Simulation summary

| formula | space group | case | measured | theory | remark | result |
|---|---|---|---|---|---|---|
| SnMnAgO<sub>4</sub> | Pmc2<sub>1</sub> | - | - | r2SCAN meta-GGA | - | largest spin moment on one atom 3.770 μB |
| Ni<sub>4</sub>Hf<sub>3</sub>Ge<sub>4</sub> | Immm | - | - | DFT (PBE) | - | largest spin moment on one atom 0.000 μB |
| BiMn2VO7 | Cm | +2% biaxial strain in the (001) plane | - | DFT (PBE) | - | largest spin moment on one atom 3.620 μB; energy relative to the unstrained cell 6.688 meV/atom; mean in-plane stress, positive in tension 4.395 GPa |
| CoAg<sub>5</sub>F<sub>8</sub> | R-3m | - | - | PBE+U | - | largest spin moment on one atom 2.880 μB |
| Cu3Fe2VO6 | P-3m1 | - | - | r2SCAN meta-GGA | - | largest spin moment on one atom 4.120 μB |
| Bi2FeAlO6 | C2/m | - | - | HSE06 hybrid DFT | doubtful | largest spin moment on one atom 1.881 μB |
| HgCr2S4 | Fd-3m | -3% uniaxial strain along [001] | unstrained HgCr2S4 (Fd-3m): ordered moment 2.71 μB (for Cr, 4.2 K) | r2SCAN+rVV10 | - | largest spin moment on one atom 3.026 μB |
| SbFeO3 | R3c | -0.5% biaxial strain in the (0001) plane | - | LDA+U | - | largest spin moment on one atom 4.218 μB |